Calculated properties

berlinite (AlPO₄) in P3₁21, #152, +1.5% [11-20] uniaxial strain | PBEsol | E_strained − E_unstrained 0.284 meV atom⁻¹ | σ (uniaxial, tension positive) 0.801 GPa
WMo₆C₇ in P-6m2, #187, at 6 GPa | WC | density of states within about 0.4 eV of the Fermi energy 0.209 states/eV per atom
RbCs₄F₃Br₂ in P4/mmm, #123 | PBEsol | lowest Γ-point phonon frequency excluding acoustic modes (imaginary reported as negative) -73.58 1/cm
In2GaSb3 in P3m1, -1% uniaxial strain along [0001] | PBE | V/N 34.5 Å³/atom